Formula & System & Method & Nearest-neighbor distance from the molecule's Cl to surface Cu [angstrom] & net Bader charge of the adsorbed molecule [e] \\
\hline
bare Cu(111) & chlorotrimethylsilane adsorbed, 0.88 nm² cell & r²SCAN+rVV10 & 2.69 & -0.02 \\